Relaxed structures from a DFT study of the etch step (*Si)2(*SiH)SiH + HCl(g) → (*Si)2SiHCl + *SiH2 (HCl breaking the Si-Si dimer bond; doped with P; P in place of a subsurface Si, two bonds from the site) on Si(100)-(2×1), with one H on each dimer atom

They can include metastable forms, forms that only their symmetry keeps from distorting, and reference structures, such as a clean host or a free molecule. Many lattices were held, and may come from another functional. Learned potentials proposed many of the starting structures, and made any amorphous part.

A slab (1 Cl, 25 H, 1 P and 55 Si atoms, net moment 1 μB), relaxed in r2SCAN+rVV10 with the first 32 atoms held:
82
Lattice="10.8715 0 0 0 10.8715 0 0 0 25" pbc="T T F"
H 0.806 0.806 6.005
H 6.239 0.804 6
H 1.912 1.912 6.005
H 7.35 1.914 6
H 3.524 3.524 6.005
H 8.957 3.522 6
H 4.63 4.63 6.005
H 10.068 4.632 6
H 0.804 6.239 6
H 6.242 6.242 6.005
H 7.348 7.348 6.005
H 1.914 7.35 6
H 3.522 8.957 6
H 8.959 8.959 6.005
H 4.632 10.068 6
H 10.066 10.066 6.005
Si 0 0 6.928
Si 5.436 0 6.928
Si 2.718 2.718 6.928
Si 8.154 2.718 6.928
Si 0 5.436 6.928
Si 5.436 5.436 6.928
Si 2.718 8.154 6.928
Si 8.154 8.154 6.928
Si 4.077 1.359 8.287
Si 9.513 1.359 8.287
Si 1.359 4.077 8.287
Si 6.795 4.077 8.287
Si 4.077 6.795 8.287
Si 9.513 6.795 8.287
Si 1.359 9.513 8.287
Si 6.795 9.513 8.287
Si 8.134 0.017 9.634
Si 5.47 2.693 9.64
Si 10.854 2.74 9.634
Si 8.18 5.401 9.64
Si 2.691 5.471 9.641
Si 0.018 8.132 9.634
Si 5.402 8.178 9.64
Si 2.738 10.854 9.634
Si 1.362 1.364 10.901
Si 4.065 4.068 10.896
Si 6.806 6.804 10.896
Si 9.508 9.505 10.901
Si 6.797 1.348 11.057
Si 9.528 4.079 11.061
Si 1.344 6.793 11.062
Si 4.074 9.522 11.058
P 5.435 5.436 12.132
Si 2.714 2.719 12.225
Si 8.16 8.148 12.228
Si 0.001 10.869 12.201
Si 8.159 2.718 12.421
Si 2.711 8.155 12.425
Si 10.869 5.438 12.474
Si 5.438 10.869 12.455
Si 6.698 4.178 13.589
Si 4.175 6.694 13.592
Si 9.58 1.28 13.683
Si 4.003 1.424 13.69
Si 1.432 4.004 13.71
Si 9.445 6.873 13.719
Si 6.873 9.445 13.692
Si 1.28 9.583 13.69
Si 4.943 3.237 14.835
Si 3.26 4.929 14.848
Si 7.616 5.939 14.848
Si 5.932 7.632 14.838
Si 2.219 0.49 14.901
Si 0.515 2.182 14.882
Si 10.361 8.678 14.916
Si 8.658 10.372 14.906
H 5.431 2.929 16.211
H 2.986 5.414 16.229
H 7.885 5.445 16.227
H 5.441 7.941 16.213
H 2.587 0.123 16.3
H 0.132 2.518 16.297
H 10.743 8.342 16.317
H 8.276 10.76 16.297
H 0.074 4.219 16.852
Cl 0.01 5.483 17.102
